crystal	symmetry	case	functional	remark	result
cubic AlRu2Nb	Fm-3m, no. 225	calcium substitutional on niobium, site fraction 1/8	OFR2	-	substitution energy E_sub 3.09 eV
orthorhombic InPd7Ge2	Fmmm, no. 69	silicon substitutional on germanium, site fraction 1/6	r²SCAN+SOC	-	density of states within about 0.4 eV of the Fermi energy 0.292 states/eV per atom
orthorhombic VCaNaO4	Cmcm, no. 63	tungsten substitutional on vanadium, site fraction 1/4	LDA+U	-	total spin moment per cell 1 μB; highest spin magnetic moment among all atomic sites 0.365 μB
monoclinic ZrSi2O6	C2/c, no. 15	-	rigid-ion Morse (force field)	-	lowest optical phonon frequency at Γ (imaginary shown as negative) 139.2 cm⁻¹
hexagonal CoRu2(11-20) surface	P-6m2, no. 187	7.9 Å thin film	r²SCAN+rVV10	-	WF 4.37 eV
triclinic Hg10SSeTe8	P1, no. 1	neutral vacant mercury site (site 2 of 10), vs. pure elements, 40 atoms/cell	PBEsol	doubtful	ΔEf 1.49 eV
Pd3In	P63/mmc	(0001) surface, 15.9 Å film	MACE-MPA-0 (machine-learned potential)	-	surface energy 1.17 J/m²
tetragonal Au2Ba(1 1 0) surface	I41/amd, no. 141	4.7 Å thin film	r2SCAN	-	surface energy 0.54 J/m²
monoclinic ZrHfSSe3	P2/m, no. 10	neutral vacant selenium site (site 3 of 3), calculated in a cell of 24 atoms	r²SCAN+D3(BJ)	doubtful: the moment doesn't fit the electron count, so bands are partly filled on this k-mesh	total spin moment per cell 1.643 μB; highest spin magnetic moment among all atomic sites 0.268 μB
orthorhombic RhTaGe(0 1 0) surface	Pnma, no. 62	3.8 Å thin film	WC	doubtful: it includes the strain energy of another functional's geometry	surface energy 2.23 J/m²
rhombohedral Al6GaP6As	R3m, no. 160	neutral vacant phosphorus site (site 2 of 6), calculated in a cell of 42 atoms	HISS	-	calculated HOMO-LUMO gap 0.000 eV
monoclinic Sn4CuAu2	C2/m, no. 12	-	PBEsol	-	Debye temperature from elastic constants 194.6 K
hexagonal Au3Mn(0001) surface	P63/mmc, no. 194	7.0 Å thin film	optPBE-vdW	not the ground state	highest spin magnetic moment among all atomic sites 4.134 μB
orthorhombic Ag2K2GeS4	Fddd, no. 70	-	HSE06	-	calculated lowest direct band-gap energy E_dir 2.828 eV
La2Sb	I4/mmm	(100) surface, 9.1 Å film	r2SCAN	-	density of states within about 0.2 eV of the Fermi energy 1.249 states/eV per atom
tetragonal AlCu2CaS4	I-42m, no. 121	gallium substitutional on aluminum, site fraction 1/4	r2SCAN	-	cell parameter a 6.316 angstrom; lattice parameter c 7.538 angstrom; mean distance between the dopant and its 4 nearest neighbours 2.266 angstrom; relative variation of the volume per atom 0.026 %
monoclinic ordered WSe0.5Te1.5	Pm, no. 6	2D slab, thickness 1 layer	r²SCAN-L	-	density of states within about 0.2 eV of the Fermi energy 0.170 states/eV per atom
Ti3Nb2Al2	R-3m	(0001) surface, 6.7 Å film	HSE06	-	calculated bandgap energy 0.00 eV
tetragonal Ag5La4Ca(1 1 0) surface	P4/mmm, no. 123	5.2 Å thin film	HISS	-	calculated bandgap energy 0.00 eV
calcium metagermanate wollastonite	-	manganese substitutional on germanium (site 2 of 3), site fraction 1/6	HSE06	-	cell parameter a 7.302 angstrom; b-axis length 7.615 angstrom; lattice parameter c 8.129 angstrom; mean distance between the dopant and its 4 nearest neighbours 1.759 angstrom; relative variation of the volume per atom 0.159 %
ZnPt2SrGe	-	(100)-cut slab, approximately 9 Å thick, indexed in the ordered unit cell, with Ni on the outermost Pt sites	BEEF-vdW	doubtful	density of states within about 0.2 eV of the Fermi energy 0.500 states/eV per atom
Co13Ni3	Amm2	neutral Co vacancy (site 4 of 7), 32-atom cell	r2SCAN	-	density of states within about 0.4 eV of the Fermi energy 0.800 states/eV per atom; spin polarization near the Fermi level -67.43 %; total spin moment per cell 49.43 μB; highest spin magnetic moment among all atomic sites 1.957 μB
orthorhombic Rh3TiZr2(0 0 1) surface	Immm, no. 71	14.6 Å thin film	r²SCAN+SOC	doubtful: it includes the strain energy of another functional's geometry	surface energy 1.60 J/m²
hexagonal nickel nitride(11-20) surface	-	9.1 Å thin film	PBEsol	-	density of states within about 0.2 eV of the Fermi energy 0.734 states/eV per atom